Simulation summary

When C$_8$H$_{18}$N$_4$O$_6$ (P2$_1$/c) is calculated with N12, the hole conductivity effective mass (directional harmonic mean) is 7.208 m0.

We ran r2SCAN meta-GGA on chalcopyrite copper gallium sulfide (under uniaxial strain of -3% in the [110] direction) and found that its hole conductivity effective mass (directional harmonic mean) is 0.514 m0, its E$_{strain}$ is 5.759 meV/atom and its longitudinal stress in uniaxial tension (+) or compression (−) is -3.285 GPa. Experimentally, unstrained CuGaS2 (chalcopyrite, I-42d) has a hole mass of 0.69 m_e.

When ordered InBr$_{0.8}$I$_{0.2}$ (C2/m) is calculated with r2SCAN meta-GGA (remark: doubtful), the hole conductivity effective mass (directional harmonic mean) is 0.304 m0.

We ran GGA-PBEsol on layered perovskite strontium orthotitanate (+4.5% [110] uniaxial strain, lateral dimensions fixed) (remark: doubtful) and found that its hole conductivity effective mass (directional harmonic mean) is 1.551 m0.

When GdLa$_2$O$_4$Cl (P4/mmm) is calculated with HSE12s, the hole conductivity effective mass (directional harmonic mean) is 1.489 m0 and the largest single-site spin moment (m$_{max}$) is 6.936 μB.

We ran GGA-PBEsol on SrPbW2Se8 (I-4) and found that its hole conductivity effective mass (directional harmonic mean) is 0.908 m0.

We ran HSE06 hybrid DFT on Ga$_2$S$_2$Te (I4$_1$md) (under uniaxial strain of +0.5% in the [100] direction) (remark: doubtful) and found that its hole conductivity effective mass (directional harmonic mean) is 1.701 m0.

We ran mBJ on SnSeO (P31) and found that its hole conductivity effective mass (directional harmonic mean) is 1.780 m0.